First-principles data

Q: What does PBE give for Ti2Si3C5 in R3m (in the unit cell of Zr2Si3C5)?
A: The softest optical mode frequency at q = 0 (negative if unstable) is 85.79 1/cm.

Q: What does RPBE give for MnCuTe2 in P-3m1?
A: The softest optical mode frequency at q = 0 (negative if unstable) is 96.61 1/cm.

Q: What does vdW-DF-C09 give for tellurium-I?
A: The softest optical mode frequency at q = 0 (negative if unstable) is 63.81 1/cm.

Task: estimate the PBEsol result for wurtzite nickel(II) oxide (in the unit cell of ZnO).
Answer: softest optical mode frequency at q = 0 (negative if unstable) 71.66 1/cm

Task: estimate the PET-OMAD-S (machine-learned potential) result for TaW in Cmmm (+3% [100] uniaxial strain, lateral dimensions fixed).
Answer: softest optical mode frequency at q = 0 (negative if unstable) 122.9 1/cm

Task: estimate the MACE-MPA-0 (machine-learned potential) result for Ga2BAs3 in P3m1 (+2% biaxial strain in the (0001) plane, other dimensions held).
Answer: softest optical mode frequency at q = 0 (negative if unstable) 58.86 1/cm

Q: What does MACE-MPA-0 (machine-learned potential) give for PbSi2Ge3 in Cm?
A: The softest optical mode frequency at q = 0 (negative if unstable) is 53.64 1/cm.

Task: estimate the PBE result for In2PN in P-4m2.
Answer: softest optical mode frequency at q = 0 (negative if unstable) 84.98 1/cm

Task: estimate the r2SCAN result for Mg3SeTe2 in Imm2 ((010) biaxial strain, ε = +0.75%).
Answer: softest optical mode frequency at q = 0 (negative if unstable) 56.16 1/cm

Q: What does PBE+D3(BJ) give for tantala in P21/m?
A: The softest optical mode frequency at q = 0 (negative if unstable) is 71.92 1/cm.

Task: estimate the MACE-MPA-0 (machine-learned potential) result for LiAgClBr in P4/mmm ((100) biaxial strain, ε = -2.4%).
Answer: softest optical mode frequency at q = 0 (negative if unstable) -127.1 1/cm

Task: estimate the EAM (force field) result for W3Ni2 in I4/mmm (remark: doubtful: it relaxed to a cell whose proportions differ from the given one's by over 8%).
Answer: softest optical mode frequency at q = 0 (negative if unstable) 108.5 1/cm

Task: estimate the MACE-MPA-0 (machine-learned potential) result for Ru3PtNi3Ge4 in P3m1.
Answer: softest optical mode frequency at q = 0 (negative if unstable) 48.77 1/cm

Q: What does PET-OMat-S (machine-learned potential) give for BiRuFe2O6 in R3 (remark: not the ground state)?
A: The softest optical mode frequency at q = 0 (negative if unstable) is 105.7 1/cm.

Q: What does PET-OMAD-S (machine-learned potential) give for TiSiC2 in R3m (-0.8% uniaxial strain parallel to [0001])?
A: The softest optical mode frequency at q = 0 (negative if unstable) is 157.0 1/cm.

Task: estimate the LDA result for a sheet of SnCdSSe (+0.8% biaxial strain in its plane).
Answer: softest optical mode frequency at q = 0 (negative if unstable) 60.93 1/cm

Q: What does LDA give for HgAg3 in Pm-3m (in the unit cell of HgTi3)?
A: The softest optical mode frequency at q = 0 (negative if unstable) is 101.6 1/cm.

Task: estimate the PBE result for BeCdSi2P4 in I-4 (at a pressure of 4 GPa).
Answer: softest optical mode frequency at q = 0 (negative if unstable) 99.27 1/cm, average high-frequency dielectric constant 10.46 and static refractive index n(0) averaged over directions 3.234

Task: estimate the Stillinger-Weber (force field) result for CdHgTe2 in P3m1 (+0.5% uniaxial strain parallel to [11-20]).
Answer: softest optical mode frequency at q = 0 (negative if unstable) 45.23 1/cm

Q: What does Tersoff (force field) give for SiGe in Pm?
A: The softest optical mode frequency at q = 0 (negative if unstable) is 114.6 1/cm.

Task: estimate the Stillinger-Weber (force field) result for Zn2HgSTe2 in P3m1.
Answer: softest optical mode frequency at q = 0 (negative if unstable) 43.14 1/cm

Q: What does PBEsol give for GaAlNAs in P3m1?
A: The softest optical mode frequency at q = 0 (negative if unstable) is 83.24 1/cm.

Task: estimate the PBEsol result for protactinium tetrachloride in I41/amd (in the unit cell of PaBr4).
Answer: softest optical mode frequency at q = 0 (negative if unstable) 35.60 1/cm

Task: estimate the MACE-MPA-0 (machine-learned potential) result for lanthanum lutetium oxide in P3m1.
Answer: softest optical mode frequency at q = 0 (negative if unstable) 42.95 1/cm